First-principles data

an extra H atom placed interstitially in amorphous In-Ga-Sn-Zn oxide with In:Ga:Sn:Zn = 2:1:1:2 (145-atom sample no. 6) was studied in r²SCAN (remark: a learned potential made the glass; the activation energy is too high, to judge by measurements on In-Ga-Zn oxides), where its long-range diffusion barrier relative to the most stable site, q = +1 equals 1.55 eV.

Within HSE, H interstitial in 1:1:1 (In:Ga:Mg) amorphous In-Ga-Mg oxide (154-atom sample no. 2) (remark: a learned potential made the glass; the activation energy is too high, to judge by measurements on In-Ga-Zn oxides) is found to have a long-range diffusion barrier relative to the most stable site, q = +1 of 1.08 eV.

H interstitial in 4:1:1 (In:Ga:Sn) amorphous In-Ga-Sn oxide (155-atom sample no. 5) was studied in HSE06 (relaxed in HSE06) (remark: a learned potential made the glass; the activation energy is too high, to judge by measurements on In-Ga-Zn oxides), where its long-range diffusion barrier relative to the most stable site, q = +1 equals 1.44 eV.

Within HSE, H interstitial in 3:1:2 (In:W:Zn) amorphous In-W-Zn oxide (155-atom sample no. 2) (remark: a learned potential made the glass; the activation energy is too high, to judge by measurements on In-Ga-Zn oxides) is found to have a long-range diffusion barrier relative to the most stable site, q = +1 of 1.13 eV.

Within HSE, interstitial H in amorphous Ga-Zn oxide (Ga:Zn = 1:5) (150-atom sample no. 2) (remark: a learned potential made the glass; the activation energy is too high, to judge by measurements) is found to have a long-range diffusion barrier relative to the most stable site, q = +1 of 1.70 eV.

H_i defect in amorphous In-Zn oxide, cation ratio In:Zn = 2:1 (168-atom sample no. 4) was studied in HSE06 (relaxed in HSE06) (remark: a learned potential made the glass; the activation energy is too high, to judge by measurements), where its long-range diffusion barrier relative to the most stable site, q = +1 equals 1.21 eV.

interstitial H in amorphous In-Ga-Zn oxide (In:Ga:Zn = 1:4:1) (174-atom sample no. 6) was studied in r²SCAN (remark: a learned potential made the glass; the activation energy is too high, to judge by measurements), where its long-range diffusion barrier relative to the most stable site, q = +1 equals 1.33 eV.

missing oxygen atom in amorphous In-Ga-Zn oxide with In, Ga and Zn in the atomic ratio 4:1:1 (174-atom sample no. 5) was studied in HSE (remark: a learned potential made the glass; not checked against measurements; a lower path may be missing), where its long-range diffusion barrier relative to the most stable site, q = +2 equals 1.48 eV.